First-principles data

* Y$_{3}$Sn$_{7}$ (Cmmm), neutral vacancy on the tin sublattice (site 2 of 4), 30 atoms per supercell: r2SCAN+D3(BJ)-ATM density of electronic states g(E) within roughly 0.4 eV on either side of the Fermi level 0.419 states/eV per atom
* PdCuSn$_{4}$ (Fmmm): optPBE-vdW density of electronic states g(E) within roughly 0.4 eV on either side of the Fermi level 0.417 states/eV per atom
* Li$_{2}$CaAg$_{2}$As$_{2}$ (R-3m): MS-B86bl density of electronic states g(E) within roughly 0.4 eV on either side of the Fermi level 0.105 states/eV per atom
* Ta$_{2}$WMoS$_{8}$ (Imm2): rVV10 density of electronic states g(E) within roughly 0.4 eV on either side of the Fermi level 0.361 states/eV per atom
* titanium nitride: HSEsol density of electronic states g(E) within roughly 0.4 eV on either side of the Fermi level 0.329 states/eV per atom
* CaYPd$_{4}$Ga$_{2}$ (P-6m2), neutral vacancy on the gallium sublattice, 32 atoms per supercell: PBEsol density of electronic states g(E) within roughly 0.4 eV on either side of the Fermi level 0.482 states/eV per atom
* Ti5N2 (P-1): PBEsol density of electronic states g(E) within roughly 0.4 eV on either side of the Fermi level 0.709 states/eV per atom
* SnNiSrGe2 (I4mm, No. 107): PBEsol density of electronic states g(E) within roughly 0.4 eV on either side of the Fermi level 0.358 states/eV per atom
* Ti$_{4}$NbN$_{4}$ (I4/m), neutral vacancy on the titanium sublattice, 36 atoms per supercell: r2SCAN density of electronic states g(E) within roughly 0.4 eV on either side of the Fermi level 0.434 states/eV per atom
* Sc$_{4}$IrNi$_{2}$ (R-3m): PBEsol density of electronic states g(E) within roughly 0.4 eV on either side of the Fermi level 0.622 states/eV per atom
* AgCu2SnSe4 (I-42m), neutral Se vacancy, 32-atom cell: HSE06 (remark: doubtful: the run may have ended in a false, metastable or unconverged electronic or spin state) density of electronic states g(E) within roughly 0.4 eV on either side of the Fermi level 0.426 states/eV per atom
* Ba$_{3}$MgO (Pm-3m): BLYP density of electronic states g(E) within roughly 0.4 eV on either side of the Fermi level 0.893 states/eV per atom
* TiNb$_{2}$Al$_{2}$ (P4/mbm), manganese atom occupying a titanium lattice site, 1 out of 6: PBEsol density of electronic states g(E) within roughly 0.4 eV on either side of the Fermi level 0.774 states/eV per atom, spin polarization near E$_{F}$ 3.59 %, maximum local spin moment 2.955 μB
* Y$_{3}$MnAu$_{5}$ (R-3), cadmium atom occupying a gold lattice site (8-fold site), 1 out of 20: r2SCAN density of electronic states g(E) within roughly 0.4 eV on either side of the Fermi level 0.560 states/eV per atom, spin polarization near E$_{F}$ -3.90 %, net μ$_{spin}$ per cell 16.58 μB, maximum local spin moment 4.313 μB
* RhPd$_{3}$ (Pm-3m): SCAN+rVV10 density of electronic states g(E) within roughly 0.4 eV on either side of the Fermi level 1.588 states/eV per atom
* CaYPt$_{4}$Sn$_{2}$ (P-6m2), neutral vacancy on the platinum sublattice (next to 1 Ca, 4 Pt, 3 Sn and 3 Y), 32 atoms per supercell: HSE12s density of electronic states g(E) within roughly 0.4 eV on either side of the Fermi level 0.424 states/eV per atom
* MgSc$_{2}$Al$_{9}$ (P4/mmm), neutral scandium on the magnesium site, 48 atoms per supercell: HSE06 density of electronic states g(E) within roughly 0.4 eV on either side of the Fermi level 0.305 states/eV per atom
* CdSn$_{6}$ZnO$_{8}$ (Pm): LDA density of electronic states g(E) within roughly 0.4 eV on either side of the Fermi level 0.142 states/eV per atom
* YSc$_{5}$P$_{6}$ (C2/m): PBEsol density of electronic states g(E) within roughly 0.4 eV on either side of the Fermi level 0.146 states/eV per atom
* NbRu$_{2}$Cu (P4/mmm), neutral vacancy on the ruthenium sublattice, 32 atoms per supercell: r2SCAN density of electronic states g(E) within roughly 0.4 eV on either side of the Fermi level 0.831 states/eV per atom
* Zr$_{2}$MoB$_{6}$ (P6/mmm): HSE06 density of electronic states g(E) within roughly 0.4 eV on either side of the Fermi level 0.246 states/eV per atom
* W4NbTiN6 (Pmm2), point defect V_Ti^0, supercell size: 48 atoms: AM05 density of electronic states g(E) within roughly 0.4 eV on either side of the Fermi level 0.368 states/eV per atom
* Ag$_{2}$SnSb (P2$_{1}$/m), neutral tin on the silver site (site 1 of 2), 32 atoms per supercell: HSE06 density of electronic states g(E) within roughly 0.4 eV on either side of the Fermi level 0.337 states/eV per atom
* Sr4Ag (R-3m), Pd substituting for Ag, 1 in 7: BEEF-vdW density of electronic states g(E) within roughly 0.4 eV on either side of the Fermi level 0.971 states/eV per atom